Computed values

aqueous reaction H10N6Si4 (SMILES N1[SiH]2N[SiH]3N[SiH]1N[SiH](N2)N3) + H3PO4 → H13N6O4PSi4 (SMILES N[SiH]1N[SiH]2N[SiH](N1)N[SiH](OP(=O)(O)O)N2), pure water as a continuum only, non-dissociated solutes at 1 mol/L by r²SCAN-D4/SMD//B3LYP-D4 (remark: checked against only a few measurements) => ΔG$_{rxn}$ at 25 °C -144.7 kJ mol⁻¹
the aqueous reaction H2O + Y(OH)2(OY(OH)2(H2O))(H2O) → Y(OH)3(H2O) + Y(OH)3(H2O), undissociated molecules at 1 mol/L in pure water, no explicit solvent by LC-ωPBE-D3(BJ)/SMD//B3LYP-D4 (remark: checked against only a few measurements) => ΔG$_{rxn}$ at 25 °C 46.8 kJ mol⁻¹
solution-phase reaction HF + Si(OH)$_3$(OSiH$_3$) → H$_2$O + SiF(OH)$_2$(OSiH$_3$) (solvent: water), pure water as a continuum only, non-dissociated solutes at 1 mol/L by ωB97M-V/C-PCM//B3LYP-D4 (remark: checked against only a few measurements) => ΔG$_{rxn}$ at 25 °C -30.7 kJ mol⁻¹
solution-phase reaction HF + SiCl(OH)$_2$(NHSiH$_3$) → SiH$_3$(NH$_2$) + SiFCl(OH)$_2$ (solvent: water), pure water as a continuum only, non-dissociated solutes at 1 mol/L by DLPNO-CCSD(T)/CBS//B3LYP-D4 plus ωB97M-V/SMD solvation (remark: checked against only a few measurements; the continuum hydrates HF too weakly) => ΔG$_{rxn}$ at 25 °C -60.9 kJ mol⁻¹
solution-phase reaction HF + SiF$_2$(OH)(SiH$_3$) → SiF$_3$(OH) + SiH$_4$ (solvent: water), pure water as a continuum only, non-dissociated solutes at 1 mol/L by LC-ωPBE-D3(BJ)/SMD//B3LYP-D4 (remark: checked against only a few measurements; the continuum hydrates HF too weakly) => ΔG$_{rxn}$ at 25 °C -128.7 kJ mol⁻¹
solution-phase reaction H$_2$O + GeHF$_2$(SiH$_3$) → GeHF$_2$(OH) + SiH$_4$ (solvent: water), pure water as a continuum only, non-dissociated solutes at 1 mol/L by ωB97M-V/C-PCM//B3LYP-D4 (remark: checked against only a few measurements) => ΔG$_{rxn}$ at 25 °C -31.9 kJ mol⁻¹
aqueous reaction H2O2 + H16OSi10 (SMILES O[SiH]1[SiH]2[SiH2][SiH]3[SiH2][SiH]([SiH2]2)[SiH2][SiH]1[SiH2]3) → H2O + H16O2Si10 (SMILES O[Si]1(O)[SiH]2[SiH2][SiH]3[SiH2][SiH]([SiH2]2)[SiH2][SiH]1[SiH2]3), pure water as a continuum only, non-dissociated solutes at 1 mol/L by r²SCAN-D4/SMD//B3LYP-D4 (remark: checked against only a few measurements) => ΔG$_{rxn}$ at 25 °C -428.2 kJ mol⁻¹
the aqueous reaction H2O2 + Si(SiH3)3(OSiH3) → H2O + Si(SiH3)2(OSiH3)2, undissociated molecules at 1 mol/L in pure water, no explicit solvent by r²SCAN-D4/SMD//B3LYP-D4 (remark: checked against only a few measurements) => ΔG$_{rxn}$ at 25 °C -503.5 kJ mol⁻¹
solution-phase reaction H$_2$O + Si(SiH$_3$)(OSiH$_3$)$_3$ → Si(OH)(OSiH$_3$)$_3$ + SiH$_4$ (solvent: water), pure water as a continuum only, non-dissociated solutes at 1 mol/L by ωB97M-V/C-PCM//B3LYP-D4 (remark: checked against only a few measurements) => ΔG$_{rxn}$ at 25 °C -129.7 kJ mol⁻¹
Si(NH$_2$)$_4$ + H$_3$PO$_4$ → NH$_3$ + Si(NH$_2$)$_3$(OP(O)(OH)$_2$) in aqueous solution, pure water as a continuum only, non-dissociated solutes at 1 mol/L by LC-ωPBE-D3(BJ)/SMD//B3LYP-D4 (remark: checked against only a few measurements) => ΔG$_{rxn}$ at 25 °C -91.4 kJ mol⁻¹
aq. reaction forming Si(OH)$_4$ plus AlBr(OH)$_2$(H$_2$O) from HBr plus Si(OH)$_3$(OAl(OH)$_2$(H$_2$O)), pure water as a continuum only, non-dissociated solutes at 1 mol/L by ωB97M-V/C-PCM//B3LYP-D4 (remark: checked against only a few measurements) => ΔG$_{rxn}$ at 25 °C -10.6 kJ mol⁻¹
aqueous reaction Si(OCH3)3(CH2OC(O)(CH2CH2CH3)) + H2O → Si(OH)(OCH3)2(CH2OC(O)(CH2CH2CH3)) + CH3OH, pure water as a continuum only, non-dissociated solutes at 1 mol/L by DLPNO-CCSD(T)/CBS//B3LYP-D4 plus ωB97M-V/SMD solvation (remark: checked against only a few measurements) => ΔG$_{rxn}$ at 25 °C -12.3 kJ mol⁻¹
solution-phase reaction H$_2$O + SiF$_3$(OH) → HF + SiF$_2$(OH)$_2$ (solvent: water), pure water as a continuum only, non-dissociated solutes at 1 mol/L by ωB97M-V/SMD//B3LYP-D4 (remark: checked against only a few measurements; the continuum hydrates HF too weakly) => ΔG$_{rxn}$ at 25 °C 19.9 kJ mol⁻¹, electronic energy of reaction 29.2 kJ mol⁻¹
the aqueous reaction H2O + Ge(SiH3)(OSiH3)3 → Ge(OH)(OSiH3)3 + SiH4, undissociated molecules at 1 mol/L in pure water, no explicit solvent by ωB97M-V/SMD//B3LYP-D4 (remark: checked against only a few measurements) => ΔG$_{rxn}$ at 25 °C -22.0 kJ mol⁻¹, electronic energy of reaction -1.7 kJ mol⁻¹
reaction H$_2$O + Y(OH)$_2$(OYCl$_2$(H$_2$O))(H$_2$O) → YCl$_2$(OH)(H$_2$O) + Y(OH)$_3$(H$_2$O) in water, pure water as a continuum only, non-dissociated solutes at 1 mol/L by r²SCAN-D4/SMD//B3LYP-D4 (remark: checked against only a few measurements) => ΔG$_{rxn}$ at 25 °C 42.7 kJ mol⁻¹
aqueous reaction H13FSi9 (SMILES F[Si]12[SiH2][SiH]3[SiH2][SiH]([SiH2][SiH]1[SiH2]3)[SiH2]2) + H2O2 → H13FOSi9 (SMILES F[Si]12O[SiH2][SiH]3[SiH2][SiH]([SiH2][SiH]1[SiH2]3)[SiH2]2) + H2O, pure water as a continuum only, non-dissociated solutes at 1 mol/L by ωB97M-V/C-PCM//B3LYP-D4 (remark: checked against only a few measurements) => ΔG$_{rxn}$ at 25 °C -510.0 kJ mol⁻¹